DFT results

crystal; system; functional; remark; work function [eV]
TiGePTe2; free-standing 2D crystal, both in-plane lattice constants changed by -2%; PBEsol+SOC; doubtful; 4.80
InBiPBr; free-standing 2D crystal, both in-plane lattice constants changed by +1%; LDA; -; 5.08
ZrTe2; free-standing 2D crystal, both in-plane lattice constants changed by +3%; LDA; -; 5.17
HfSnSe2Te2; free-standing 2D crystal, in-plane uniaxial ε = +2%, ⊥ shortest lattice translation; PBE; doubtful; 5.51
AlGaCdS4; free-standing 2D crystal; WC; doubtful; 6.50
TiZrPTe2; sheet; PBE; -; 4.98
NbSe2; free-standing 2D crystal; PBE; -; 5.53
FeClBr; free-standing 2D crystal; PBEsol; doubtful; 5.11
WNbS4; sheet; r2SCAN; -; 6.05
GeBi2Se4; free-standing 2D crystal; PBEsol; doubtful; 5.63
GeSc2Se2Te2; free-standing 2D crystal; PBE; doubtful; 5.58
Nb2SnMoS8; free-standing 2D crystal, uniaxial strain of +3.2% parallel to the shortest primitive vector; RPBE; -; 5.84
WTe2; free-standing 2D crystal; PBE; -; 4.43
Hf4S3Te3Se2; sheet, +2% biaxial strain in its plane; PBE; -; 4.91
NiSBr; free-standing 2D crystal, uniaxially strained by +6% along a shortest lattice vector, transverse dimensions unchanged; revPBE; -; 5.42
Tl3Ga3Se2STe3; free-standing 2D crystal; PBE; doubtful; 4.53
Sr2CuO2I2; free-standing 2D crystal, both in-plane lattice constants changed by +0.5%; PBE; -; 6.08
ordered ReS0.5Se1.5; free-standing 2D crystal; PBEsol; doubtful; 4.16
CuSnO2; sheet, +2.4% biaxial strain in its plane; r2SCAN; doubtful; 5.31
ZrSnTe4; free-standing 2D crystal, uniaxial strain of +0.8% parallel to the shortest primitive vector; PBE; -; 5.16
C; free-standing 2D crystal; PBE; -; 4.25
HfZrBi2Br2; sheet; MS2; -; 4.34
NbSnSe4; free-standing 2D crystal; PBEsol; -; 5.36
VSnSe3S; free-standing 2D crystal, both in-plane lattice constants changed by +1.6%; PBEsol; -; 5.43
ScInNb2S4Se4; sheet, +2% biaxial strain in its plane; PBE; -; 5.49
NbW2S5Se; free-standing 2D crystal; PBE; doubtful; 5.59
MoSnS2Se2; free-standing 2D crystal; vdW-DF-cx; -; 5.49
HfSnS2Se2; free-standing 2D crystal; PBE; doubtful; 6.02
HfZrSn2Te8; sheet, +0.75% biaxial strain in its plane; LDA; -; 5.37
HfSe2; free-standing 2D crystal, at the lattice parameters of TiSe2; rVV10; doubtful; 5.10
WS2; free-standing 2D crystal, both in-plane lattice constants changed by -1%; PBEsol+SOC; -; 5.63
YCI; sheet, +2.25% uniaxial strain along a shortest lattice vector; r2SCAN; -; 4.37